Computed values

r²SCAN-D4//ωB97X-D3(BJ) gives the product complex for the gas-phase abstraction reaction WCl₅ + SiH₃ → WCl₄ + SiH₃Cl (spin triplet) (remark: not checked against measurements; strong spin-orbit coupling is left out) an enthalpy at 298 K relative to the separated reactants of -191.8 kJ/mol.
r²SCAN+rVV10 with PBEsol's Born charges and ε∞ gives rutile-type TiO₂ ((111) thin film under 25% of the strain needed to match the RuO₂ lattice, space group C2/m, parent rutile axes a ≤ b, single-domain state at 0 K, strain held fixed) (remark: this method missed its lab check; its symmetry isn't settled; undoped rutile TiO2 comes out much too soft) a mean static permittivity of 288, a static permittivity normal to the film of 338, a static permittivity along a of 233, a static permittivity along b of 233 and a static permittivity along c of 399.